DFT results

[r2SCAN] PbZrO4 [I41md]: energy separation between the two highest valence bands = 0.40 eV
[r2SCAN] BaNi4As3 [P4/mmm]: reflectance at 450 nm = 34 %, reflectance at 550 nm = 51 %, reflectance at 633 nm = 59 %, reflectance at 650 nm = 59 %
[r2SCAN+U] NaTl2MoF6 [Fm-3m]: width of the fully spin-polarized energy window below the VBM = 1.80 eV, spin splitting between the conduction band edges = 0.13 eV
[r2SCAN+U+rVV10 shifted to the HSE06 gap] Cs6ZnFeO5 [Cm]: long-wavelength index of refraction = 1.90, high-frequency dielectric constant = 3.62, optical constant n at 589 nm = 1.98, double refraction at long wavelengths = 0.018, optical birefringence at 589 nm = 0.024, threshold energy for direct absorption of 1 per micrometer = 2.83 eV